When an O atom (bonded to 1 In and 2 Ga at 1.81 to 2.09 Å) in amorphous ternary oxide containing indium and gallium in a mole ratio of 1 to 5 (sample 4, generated by quenching, no defect introduced) is calculated with r2SCAN with semicore states (remark: such values missed their lab check; a learned potential made the glass), the ¹⁷O C_Q is 6.43 MHz.